| crystal | space group | case | method | remark | result | measured |
|---|---|---|---|---|---|---|
| sodium nitrate | R-3c, #167 | with the lattice vectors of AgNO3 | hybrid DFT (HSE06) | - | calculated smallest direct gap 5.405 eV | - |
| Ga3PAs2 | P3m1, #156 | ε_[0001] = +0.5%, uniaxial | WC | - | calculated smallest direct gap 0.656 eV | - |
| In3Ga2P2Bi3 | C2, #5 | - | r2SCAN+D3(BJ)+SOC | - | mean atomic volume 29.9 Å³/atom | - |
| manganese gallium selenide | I-4, #82 | - | DFT (PBEsol) | - | enthalpy of formation -0.49 eV/atom | - |
| Al3B2As5 | R3m, #160 | (10-10) biaxial strain, ε = -1.2% | r2SCANh | - | calculated smallest direct gap 1.202 eV; E(ε) − E(0) 3.705 meV atom⁻¹; average in-plane stress (σ_xx + σ_yy)/2 (tensile > 0) -2.635 GPa | - |
| InBiTe2 | R3m, #160 | - | RS-DDH+SOC | doubtful: the gap is so narrow that the bands may be crossed or inverted | calculated bandgap energy 0.10 eV | - |
| Al2PBi | I-42d | +3% uniaxial strain along [001] | hybrid DFT (HSE06) | - | calculated smallest direct gap 1.699 eV | - |
| Cs2BeO2 | I4/mmm, #139 | - | DFT (PBEsol) | - | enthalpy of formation -1.74 eV/atom | - |
| Sc2CuAl3 | R-3m, #166 | - | BEEF-vdW | - | DOS within ~0.2 eV of E_F 0.789 states/eV per atom | - |
| K4ZnSb2 | R-3m, #166 | (10-10) biaxial strain, ε = -1% | PET-OMAD-S+D3(BJ) (machine-learned potential) | without LO-TO splitting | ω_max(Γ) 300 1/cm | - |
| B2 NiMn | Pm-3m, #221 | ε_[111] = +4.5%, uniaxial | hybrid DFT (HSE06) | - | calculated bandgap energy 0.00 eV | unstrained NiMn (L1_0, P4/mmm): band gap 0 eV (a metal, no gap) |
| BeCdZn2Te4 | Cm, #8 | - | mBEEF | doubtful: it includes the strain energy of another functional's geometry | enthalpy of formation -0.48 eV/atom | - |